First-principles data

a-InZnO (In:Zn = 1:3), O atom (bonded to 1 In and 3 Zn at 1.91 to 2.16 Å) (the 3rd highest in coupling of 3 such), undefected host, quenched structure no. 4 | r²SCAN with semicore states (remark: such values missed their lab check; a learned potential made the glass) | NQCC C_Q for ¹⁷O -3.02 MHz
a-TiO₂ with a surface OH coverage of 4.1 per nm², tetrakis(tert-butoxo)hafnium adsorbed, 1.46 nm² supercell, gas pressure 10 Pa | transition-state theory on ωB97M-V//r²SCAN+rVV10 (remark: not checked against measurements; crowded by its periodic images; one patch of a glass that a learned potential made) | log10 of the equilibrium site occupancy (fraction of sites) by the intact molecule at 250 °C, neglecting reactions 0.0